DFT results

1. interstitial O in amorphous InGaZnO4 (cooled at 270 K/ps), at a site where it rests at charge 0 as a peroxide ion, with O bonded to In at 2.16 Å, In at 2.19 Å, Zn at 2.37 Å, and O bonded to Zn at 1.96 Å, Zn at 2.06 Å: HSE06 (relaxed in HSE06) (remark: a learned potential made the glass; not checked against measurements, and a related check on crystals missed; the RPA puts such levels lower in energy; one site in one model) Ec − ε(0/-2) 0.93 eV
2. NbCl5 adsorbed on the clean Cu(111) surface, not dissociated, surface concentration 1.14E14 cm-2: rev-vdW-DF2 shortest bond length between an Nb atom of the adsorbate and an Cu atom of the surface 2.60 Å
3. single W adatom on Si-substituted Mo(110) (Si in 1/4 of the top layer): r²SCAN+rVV10 (remark: the added element's arrangement is assumed) minimum adatom–Si distance in the ground-state adsorption geometry 2.40 Å, adatom z coordinate at its ground-state site, with the clean surface's topmost atom at z = 0 1.42 Å, QTAIM (Bader) charge at the minimum-energy site -0.31 e, absolute Hirshfeld spin moment of the adatom at its most stable site 0.00 Bohr magnetons
4. SiOCH, modeled as methylated amorphous SiO2 with 2.8 Si-CH3 and 1.4 OH per nm², reaction O-H* + SiH3(NSi2H6) → O-SiH2(NSi2H6)* + H2, surface cell area 1.45 nm², p = 10 Pa: transition-state theory on HSE06-D3(BJ)//r²SCAN+rVV10 (remark: r2SCAN+rVV10 missed its lab check on sticking probabilities; one patch of a glass that a learned potential made; the slab may have a lower form; with estimated vibrations) log10 of the forward rate constant from the adsorbed state (s⁻¹) at 250 °C -1.2
5. gas-phase dissociation SiMe(NHMe)⁺ → SiMe⁺ + NHMe: ωB97M-V//ωB97X-D3(BJ) (remark: not checked against measurements) energy of dissociation at 0 K 3.36 eV
6. *Mo(NH)(OH)Cl → *Mo(OH)Cl + *NH on β-Mo2N(001) (Mo/N-terminated): harmonic transition-state theory on rev-vdW-DF2 (remark: this method missed its lab check on barriers; a much lower path may exist) log10 of the forward rate constant in s⁻¹ at 200 °C -0.6, log10 of the forward rate constant in s⁻¹ at 300 °C 1.6, log10 of the forward rate constant in s⁻¹ at 400 °C 3.3, lg(k_rev/s⁻¹) at 300 °C, site-normalised, unit coverages 2.0
7. chlorine-assisted abstraction CH3OH* + Cl* → CH3O* + HCl* on Rh(111) precovered with 6.0 Cl per nm², lateral cell area: 1.01 nm²: r²SCAN+rVV10//rev-vdW-DF2 (remark: the same calculation in rev-vdW-DF2 missed its lab check on clean surfaces' barriers; the slab's lower magnetic state isn't used) activation energy relative to the separately adsorbed reactants 1.85 eV, reverse Ea relative to isolated adsorbed products 0.66 eV
8. Si(001)-2×1 with all other surface sites capped by H, band of the rock of CH3 bonded to Ge (2 modes per cell) at the reacting site after the step SiH3CH3(g) → SiH3* + CH3* (at the two atoms of one dimer (bare Ge and bare Ge)), A_cell = 2.4 nm²: DFT-PBEsol (remark: not checked against measurements; the product may have lower forms; rough, from few k-points) IR intensity per cell summed over both in-plane directions 360 km/mol
9. ZrO2 in the tetragonal P42/nmc phase with 3.12% scandium and 3.12% niobium substitution on the cation sublattice, unstressed, disorder represented by a single Zr30ScNbO64 quasirandom cell: DFT-r2SCAN (remark: the same calculation in r2SCAN+rVV10 missed its lab check) energy referenced to the polar Pca21 structure 28.6 meV per formula unit
10. anatase TiO2:La,Cl (2 La replacing Ti, 2 Cl replacing O, 8-formula-unit cell), most stable configuration found, cell and ions fully relaxed, P-1 symmetry, ideal anatase axes (a ≤ b): DFT-PBEsol (remark: the same calculation in r2SCAN+rVV10 missed its lab check; the anatase cell is probably only metastable; the anatase cell is partly reconstructed) soft-mode frequency ωs in the a direction 220 cm^-1, wavenumber of the soft transverse optical phonon polarised along b 114 cm^-1, soft-mode frequency along the c axis 98 cm^-1, proportion of the ionic dielectric response along a arising from the soft phonon 0.29, soft-mode fraction of the ionic dielectric constant along b 0.11, fraction of the c-axis ionic permittivity due to the soft mode 0.13
11. HfO2 (hafnium(IV) oxide) [Pca21], (F_O–N_O) defect complex, charge +2, at a 3-fold site of O, C1 symmetry, atom: the defect's F, with 3 Hf and 2 O as neighbours: DFT-r2SCAN highest local vibrational mode (LVM) frequency with only this atom allowed to move 433 cm^-1, second-highest vibrational wavenumber from the single-atom partial Hessian (all other atoms frozen) 314 cm^-1, Einstein wavenumber along the softest principal axis (all other atoms fixed) 244 cm^-1
12. clean CoSi2(111) surface with Si–Co–Si trilayer termination, C atom (bonded to 3 H and C) of intact adsorbed BuSH, adsorbate coverage of 0.91 per nm²: r²SCAN ΔSCF on r²SCAN+rVV10 geometries (remark: not checked against measurements; the hole is probably overscreened in this small cell) core-level C 1s binding-energy shift (relative to C bonded to 3 H and C in gaseous BuSH, after adding the adsorbate-free surface's work function) -0.60 eV, final-state (screening) part of the C 1s shift (relative to C bonded to 3 H and C in gaseous BuSH, after adding the adsorbate-free surface's work function) -1.35 eV
13. the gas-phase dissociation Ru(acac)(cod)⁺ → Ru(acac)⁺ + cod, acac: acetylacetonato, cod: 1,5-cyclooctadiene: ωB97M-V//ωB97X-D3(BJ) (remark: not checked against measurements) energy of dissociation at 0 K 3.74 eV
14. pair of neutral Si and Ru atoms in vacuum, for the lowest state found, signed by the polarity of the ruthenium end: scalar-relativistic r²SCAN dipole moment function μ(R) at R = 1.1 Å 2.40 D, dipole moment function μ(R) at R = 1.2 Å 1.25 D, dipole moment function μ(R) at R = 1.3 Å 0.39 D, dipole moment function μ(R) at R = 1.4 Å 0.05 D, dipole moment function μ(R) at R = 1.5 Å -0.27 D, dipole moment function μ(R) at R = 1.6 Å 0.21 D
15. the reaction SiH2* → SiH* + H* on Si-terminated TiSi(210) (axes b < c < a): rev-vdW-DF2 (remark: not checked against measurements) reaction energy for separately adsorbed reactants and products 0.24 eV
16. zinc-blende SiGe [F-43m], interstitial H next to interstitial H, an ordered alloy, charge 0, C2v symmetry, atom: the other of the defect's two H, with 1 H as neighbours: DFT-r2SCAN single-atom spring constant k_max along the stiffest direction with all other atoms clamped 28.9 eV/Å², middle eigenvalue of the on-site force-constant matrix with all other atoms held fixed 0.95 eV/Å², self-force constant along the softest principal axis with the rest of the lattice frozen 0.72 eV/Å², decrease in harmonic zero-point energy on replacing hydrogen with deuterium 53 meV